Calculated properties

At the r²SCAN+rVV10 level, Sc2Si2N4Se (space group R-3) shows an atomic volume of 13.5 Å^3/atom.
At the r2SCAN level, Fe3Ni intermetallic (space group P63/mmc) shows an atomic volume of 11.8 Å^3/atom.
At the r2SCAN level, Y2AgIn2 intermetallic (space group Pmc21) shows a density of 6.91 g/cm³, an energy above the lowest-energy combination of other phases of 37 meV per atom, a cohesive energy per atom of 3.70 eV per atom and a density of states at the Fermi energy of 0.47 per eV per atom.
According to r2SCAN, Mn9Ir4Pd7 intermetallic (space group P4/m) has a net magnetization of 0.17 μB per atom.
At the r²SCAN+U level, CuCoO2 (space group Pca21) shows a m_net per magnetic atom (spins free to rotate) of 0.00 μB.
According to r²SCAN+rVV10, BrO6P2Pm (space group P-1) has an enthalpy of formation of -2.66 eV per atom.
According to r²SCAN+U, copper manganese titanium oxide (Cu2MnTiO6) (space group P21/m) has a density of 5.18 g/cm³ and an energy above the lowest-energy combination of other phases of 38 meV per atom.
According to derived from DFT (r²SCAN), aluminum tungsten oxide (AlWO4) (space group P21/m) has a r²SCAN bandgap before the G₀W₀ correction of 1.61 eV.